DFT results

Sc<sub>3</sub>RuCo<sub>2</sub>Sn<sub>3</sub>(10-10) in P-62m, hexagonal, 12.8 Å film; BEEF-vdW; density of states N(E) averaged over approximately E<sub>F</sub> ± 0.2 eV 0.685 states/eV per atom; degree of spin polarisation around E<sub>F</sub> 2.98 %; maximum local spin moment 0.430 μB
Ta3W2Mo in P2/m, (100) surface, 5.6 Å film; optB88-vdW; work function Φ 4.1 eV
MgCoSn in P4/nmm, tetragonal; MACE-MPA-0 (machine-learned potential); elastic stiffness constant C<sub>44</sub> 4.34 GPa; Poisson's ratio (Hill) 0.381
NiBi2O6 in P42/mnm, (001) surface, 9.8 Å film; DFT (LDA); net spin moment 0.1 μB/atom
NbWSi3C5 in P3m1; HSE12; density of states N(E) averaged over approximately E<sub>F</sub> ± 0.4 eV 0.196 states/eV per atom
CaIn<sub>2</sub>SnO<sub>6</sub> in R3, rhombohedral, neutral In vacancy (site 1 of 2), 30-atom cell; optPBE-vdW (remark: doubtful: the cell, or its vacuum, may be too small for this result); maximum local spin moment 0.765 μB
HgGeTe in P3m1; rVV10; elastic stiffness constant C<sub>33</sub> 22.86 GPa; elastic stiffness constant C<sub>44</sub> 12.44 GPa; Poisson's ratio (Hill) 0.304
CdZnTe<sub>2</sub> in Cm, monoclinic; DFT-PBEsol; reciprocal of the direction-averaged inverse hole effective mass 0.195 m_e
SrPt<sub>2</sub>CuGa(100) in I-4m2, tetragonal, 8.3 Å film; PBEsol+SOC; work function Φ 3.8 eV
IrIn(100) in C2/m, monoclinic, 12.0 Å film; PET-OMAD-S (machine-learned potential); surface formation energy 1.7 J/m^2
Ga<sub>2</sub>TeS in P6<sub>3</sub>mc, hexagonal, 2D slab, 1 layer; SCAN+rVV10 (remark: doubtful); ionisation energy 5.0 eV
Fe2Pt in Pnma, neutral B interstitial, 24-atom cell, Fe-rich; DFT-HSE06 (remark: doubtful: it includes the strain energy of another functional's geometry); defect formation enthalpy ΔH<sub>f</sub> 1.5 eV
TiIr<sub>2</sub>Ga(100) in I4/mmm, tetragonal, 6.1 Å film; PET-MAD-S 1.6 (machine-learned potential); surface formation energy 2.4 J/m^2
Pd<sub>3</sub>Cd in Pm-3m, cubic; DFT-r2SCAN; mean atomic volume 16 A^3/atom
LaSc<sub>2</sub>BiO<sub>6</sub> in Pmm2, orthorhombic, neutral Sc vacancy, 30-atom cell; DFT-HSE06; mean outward displacement of first-shell atoms from the defect site 0.556 Å; greatest distance moved by any host atom 2.486 Å
Hf<sub>3</sub>RhAu<sub>2</sub>Al<sub>3</sub>(10-10) in P-62m, hexagonal, 17.3 Å film; DFT-PBEsol; work function Φ 3.8 eV